At the DFT-r2SCAN level, rhombohedral Ga₂Al₅Sb₇ (R3m) shows a length of lattice vector a of 4.365 Å, a c of 74.74 Å, a mass per unit volume of 4.551 g/cm3 and a mean nearest-neighbour (NN) spacing of 2.669 Å. At the DFT-PBEsol level, monoclinic Pd₂Pt₂Ni₇ (C2/m) shows a volume of 12.1 Å3/atom. At the DFT-r2SCAN level, orthorhombic MnPd₄Cu₃Ni (Fmm2) (pressurized to 6 GPa) shows a density of states within about 0.2 eV of the Fermi energy of 0.451 states/eV per atom, a spin polarization around the Fermi energy of -35.31 % and a largest atomic spin magnetic moment of 3.957 μB. According to HSEsol, Ne (P63/mmc) has a conduction-band effective mass of 0.76 mₑ. As measured, Ne (solid, Fm-3m) has an electron mass of 0.5 m_e (from Wannier series of CH3I impurity, impurity exciton spectra).